First-principles data

formula; space group; functional; result
antifluorite K2IrBr6; -; r²SCAN+rVV10; "N_5d(EF) of Ir in states/(eV·Ir atom) 2.42; N_4p(EF) of Br in states/(eV·Br atom) 0.36"
scandium zinc carbide (Sc3ZnC); Pm-3m, no. 221; r²SCAN; "N_3d(EF) of Sc in states/(eV·Sc atom) 0.73; N_3d(EF) of Zn in states/(eV·Zn atom) 0.016; N_2p(EF) of C in states/(eV·C atom) 0.061"
Ga-Bi compound Ga5Bi; Cmmm, no. 65; r²SCAN; "N_4s(EF) of Ga in states/(eV·Ga atom) 0.095; N_4p(EF) of Ga in states/(eV·Ga atom) 0.25; N_6s(EF) of Bi in states/(eV·Bi atom) 0.053; N_6p(EF) of Bi in states/(eV·Bi atom) 0.40"
Zn-In compound Zn2In; P6_3/mmc, no. 194; r²SCAN; "N_3d(EF) of Zn in states/(eV·Zn atom) 0.009; N_5s(EF) of In in states/(eV·In atom) 0.15; N_5p(EF) of In in states/(eV·In atom) 0.37"
titanium vanadium antimonide (Ti6VSb); Amm2, no. 38; r²SCAN; "N_3d(EF) of Ti in states/(eV·Ti atom) 0.82; N_3d(EF) of V in states/(eV·V atom) 0.77; N_5s(EF) of Sb in states/(eV·Sb atom) 0.014; N_5p(EF) of Sb in states/(eV·Sb atom) 0.086"
ZrPt9Sn2; P4/mmm; r²SCAN; "N_4d(EF) of Zr in states/(eV·Zr atom) 0.028; N_5d(EF) of Pt in states/(eV·Pt atom) 0.33; N_5s(EF) of Sn in states/(eV·Sn atom) 0.002; N_5p(EF) of Sn in states/(eV·Sn atom) 0.088"
holmium molybdenum carbide (HoMoC2); Pnma, no. 62; r²SCAN; "N_5d(EF) of Ho in states/(eV·Ho atom) 0.29; N_4d(EF) of Mo in states/(eV·Mo atom) 0.61; N_2p(EF) of C in states/(eV·C atom) 0.20"
titanium bismuth nitride (Ti3BiN); Cmcm, no. 63; r²SCAN; "N_3d(EF) of Ti in states/(eV·Ti atom) 1.06; N_6s(EF) of Bi in states/(eV·Bi atom) 0.022; N_6p(EF) of Bi in states/(eV·Bi atom) 0.20; N_2p(EF) of N in states/(eV·N atom) 0.042"
titanium iridium boride (TiIr3B4); P6_3/m, no. 176; r²SCAN; "N_3d(EF) of Ti in states/(eV·Ti atom) 1.46; N_5d(EF) of Ir in states/(eV·Ir atom) 0.37; N_2p(EF) of B in states/(eV·B atom) 0.13"
La-Pd-Au compound LaPdAu; Cmcm, no. 63; r²SCAN; "N_5d(EF) of La in states/(eV·La atom) 0.68; N_4f(EF) of La in states/(eV·La atom) 0.065; N_4d(EF) of Pd in states/(eV·Pd atom) 0.10; N_5d(EF) of Au in states/(eV·Au atom) 0.031"
Ca-Y-In compound Ca2YIn9; P4/mmm, no. 123; r²SCAN; "N_3d(EF) of Ca in states/(eV·Ca atom) 0.35; N_4d(EF) of Y in states/(eV·Y atom) 0.66; N_5s(EF) of In in states/(eV·In atom) 0.11; N_5p(EF) of In in states/(eV·In atom) 0.30"
Sr-In-Bi compound Sr4InBi8; Pmm2, no. 25; r²SCAN+rVV10; "N_4d(EF) of Sr in states/(eV·Sr atom) 0.16; N_5s(EF) of In in states/(eV·In atom) 0.069; N_5p(EF) of In in states/(eV·In atom) 0.16; N_6s(EF) of Bi in states/(eV·Bi atom) 0.025; N_6p(EF) of Bi in states/(eV·Bi atom) 0.37"